Computed values

| crystal | space group | case | theory | result |
|---|---|---|---|---|
| MoSi2-type Al2Fe | I4/mmm | non-spin-polarized | DFT (r2SCAN) | volume 12.4 Å³/atom |
| orthorhombic Cu2Mg2O3 | Pmm2 | - | DFT (r2SCAN) | density 5.24 g/cm³; energy above competing phases 44 meV/atom; cohesive energy 4.69 eV/atom; states at Fermi level 0.07 per eV per atom |
| hexagonal B4CN3Rb | P-6m2 | - | hybrid DFT (HSE06) | theoretical least direct gap 1.69 eV |
| monoclinic BaIr3La5 | C2/m | - | DFT (r2SCAN) | theoretical band gap 0.00 eV |